DFT results

[PBEsol on HSE06 geometries] rutile titanium(IV) oxide (P42/mnm, no. 136), Ti-site Os, charge 0, spin 1, about D2h symmetry, nucleus: Os with 6 O at 1.95 to 2.01 Å, part of the defect and with the most spin (remark: transition-metal guests' couplings missed their lab check; much of the isotropic part may be the PAW potential's error; the PAW potential made test molecules' isotropic parts too large; the orbital term is left out, and may be large; the isotropic part lacks core polarization): ¹⁸⁹Os isotropic hyperfine coupling constant = -211 MHz